First-principles data

When La3Bi2Te (space group Immm) is calculated with r²SCAN, the modulus of elasticity in shear is 30 GPa and the Young's modulus E is 75 GPa.

We ran Ziman's formula (on r²SCAN's electron-phonon coupling, with PBEsol's spin-orbit correction) on Y3As2Te (space group Immm) (spin-orbit: if heavy) and found that its phonon-limited TCR at 300 K (r2SCAN, including any SOC correction) is 0.359 % per K.

When the lead yttrium telluride PbY$_{2}$Te$_{4}$ (space group P2/m) is calculated with r²SCAN+rVV10, the V/N is 35.3 Å3/atom.

When YBO3 (space group Cmcm) is calculated with r²SCAN, the theoretical density is 4.50 g cm⁻³, the decomposition energy (negative if stable) is -82 meV atom⁻¹ and the atomisation energy per atom is 7.14 eV atom⁻¹.

When Ta6W5Fe (space group Immm) is calculated with r²SCAN, the net magnetization is 0.00 μB/atom.

When Sn$_{2}$IF$_{3}$ (space group C222$_{1}$) is calculated with Boltzmann equation in r²SCAN, the average relative linewidth ⟨Γ/ω⟩ at 300 K from the r2SCAN phonon Boltzmann equation is 12.40 %.

When the iron cobalt gallium silicide Fe$_{2}$Co$_{4}$GaSi (space group R$\bar{3}$m) is calculated with r²SCAN+DMFT at 600 K with a fixed double counting, paramagnetic, with an assumed rate for phonons, the ρ(T = 600 K) calculated within DMFT is 184 μΩ-cm and the DMFT Seebeck coefficient at 600 K is -32.3 uV/K.

When CoNiAs2 (space group P-3m1) is calculated with r²SCAN, the theoretical density is 8.07 g cm⁻³, the decomposition energy (negative if stable) is 42 meV atom⁻¹, the atomisation energy per atom is 3.99 eV atom⁻¹ and the total DOS at the Fermi energy is 0.57 per eV per atom.

When FeCoB2 (space group P21/m) (j: 0.2, double counting: fixed, bands: r2scan, kelvin: 600) is calculated with r²SCAN+DMFT at 600 K with J = 0.2 eV and a fixed double counting (remark: with mostly assumed scattering), the electronic contribution to the thermal conductivity of the paramagnetic phase at 600 K (DMFT) is 13.7 W m-1 K-1.

When the (10$\bar{1}$0) surface plane of Sr-Ag-Cd compound SrAg$_{4}$Cd (space group P$\bar{6}$m2) is calculated with r²SCAN, the specific surface energy is 0.75 J/m².

When the (201) surface plane of chromium fluoride Cr$_{2}$F$_{5}$ (space group C2/c) is calculated with r²SCAN+rVV10, the specific surface energy is 0.80 J/m².

We ran r²SCAN on CdGeO$_{3}$ (space group C2/c) and found that its κ$_{L}$ along a at 300 K (BTE, r2SCAN) is 3.51 W m-1 K-1, its κ$_{L}$ along b at 300 K (r2SCAN, phonon BTE) is 3.03 W m-1 K-1, its c-axis κ$_{lat}$ at 300 K from first-principles Boltzmann transport (r²SCAN) is 4.02 W m-1 K-1, its mean free path above which phonons carry half of the heat at 300 K (Boltzmann transport, r²SCAN) is 29.6 nm, its κ$_{L}$ (avg., isotopically pure, 300 K, r2SCAN-BTE) is 3.64 W m-1 K-1 and its relative weight of four-phonon processes in the scattering of heat-conducting phonons at 300 K (r2SCAN Boltzmann transport) is 8.0 %.